DFT results

[LAK] Zr₂Ni₇ (C2/m, no. 12), r²SCAN geometry, a < c < b setting: ⟨vF⟩ = 2.85 ×10⁵ m/s
[r²SCAN + spin-orbit coupling] CaGaGe (P6₃/mmc, no. 194), relaxed using the r2SCAN functional: ⟨vF⟩ = 4.68 ×10⁵ m/s
[r²SCAN + spin-orbit coupling] fcc iridium, relaxed using the r2SCAN functional: ⟨vF⟩ = 8.18 ×10⁵ m/s
[HSE06] La2TeI2 (R-3m), r2SCAN structure (remark: without dispersion, so weakly bound layers or chains may lie too far apart): ⟨vF⟩ = 5.74 ×10⁵ m/s
[GGA-PBEsol] LiIr (P-6m2, no. 187), relaxed using the r2SCAN functional: ⟨vF⟩ = 8.06 ×10⁵ m/s
[GGA-PBEsol] body-centered cubic molybdenum, relaxed using the r2SCAN functional: ⟨vF⟩ = 9.15 ×10⁵ m/s
[HSE06] YMgAl (P-62m, no. 189), relaxed using the r2SCAN functional: ⟨vF⟩ = 5.37 ×10⁵ m/s
[HSE06] NiSi (Pmmn), r2SCAN structure, axes a < b < c: ⟨vF⟩ = 8.80 ×10⁵ m/s
[r²SCAN] C36 TiCr2 (P63/mmc), r2SCAN structure: ⟨vF⟩ = 3.68 ×10⁵ m/s
[r²SCAN + spin-orbit coupling] Sc2MgGa2 (P4/mbm), r2SCAN structure: ⟨vF⟩ = 3.97 ×10⁵ m/s
[GGA-PBEsol] MgCd (Pmma), r2SCAN structure, axes b < a < c: ⟨vF⟩ = 11.8 ×10⁵ m/s
[LAK] titanium aluminum carbide 312 MAX phase, relaxed using the r2SCAN functional: ⟨vF⟩ = 4.65 ×10⁵ m/s